Calculated properties

| formula | space group | system | functional | remark | electron affinity [eV] |
|---|---|---|---|---|---|
| InGa2B2P5 | #160 | (11-20) surface plane, 7.3 Å film | mBEEF | - | 4.50 |
| MnTa2F12 | P-1 | sheet, 1 layer | rVV10 | - | 4.55 |
| AgCu2PSe4 | #121 | (100) surface plane, 5.7 Å film | GGA-PBEsol | - | 3.82 |
| Na5HCl4 | #139 | (100) surface plane, 7.8 Å film | PBEsol+D3(BJ) | - | 1.89 |
| RbAgH2Br4 | #23 | (010) surface plane, 12.1 Å film | r²SCAN | - | 2.52 |
| Sb6S3Se2Te4 | #8 | 2D slab, 2 layers | rVV10 | doubtful | 4.73 |
| 3R-ScCuO2 | - | (11-20) surface plane, 8.0 Å film | vdW-DF3-opt2 | - | 2.39 |
| GaAl2P3 | #36 | (010) surface plane, 10.0 Å film | GGA-PBEsol | - | 3.88 |
| RbLiCl2 | P4/nmm | (100) surface, 4.7 Å film | GGA-PBEsol | - | 1.55 |
| Rb2PdF6 | #225 | (111) surface plane, 14.8 Å film | GGA-PBEsol | - | 4.60 |
| Na3H2I | - | thin (100)-oriented layer, about 9 Å thick (on the ordered crystal's own axes), with Rb for the outermost Na | r²SCAN | - | 0.47 |
| CaTiF6 | C2/m | (100) surface, 12.3 Å film | HSEsol | - | 4.12 |
| RhBr3 | #12 | 2D slab, 2 layers | r²SCAN | - | 4.66 |
| KScS2 | #166 | (11-20) surface plane, 3.8 Å film | LDA | - | 2.82 |
| SbSeO | #5 | 2D slab, 3 layers | HSE06+D3(BJ) | - | 3.52 |
| Cd4HgS2Se3 | R3m | (11-20) surface, 6.4 Å film | HSE12 | - | 3.85 |
| YbCoO3 | #62 | (001) surface plane, 10.0 Å film | TASK | 4f levels left out | 4.19 |
| NiSeO3 | #62 | (100) surface plane, 11.7 Å film | r2SCAN+rVV10 | not the ground state | 5.39 |
| ZrSnS2Se2 | #12 | 2D slab, 3 layers | r2SCAN+rVV10 | - | 6.21 |
| Cs2MoOCl5 | #107 | (100) surface plane, 14.3 Å film | HSE | - | 4.14 |
| Sr4CaS5 | I4/mmm | (100) surface, 4.2 Å film | mBEEF | - | 1.90 |
| RbSrSb | #129 | (100) surface plane, 11.2 Å film | GGA-PBEsol | - | 2.17 |
| AgAlO2 | Pna21 | (100) surface, 13.4 Å film | v2-sregTM | - | 4.66 |
| ordered K0.5Na0.5C | #62 | (010) surface plane, 13.6 Å film | LDA | - | 1.31 |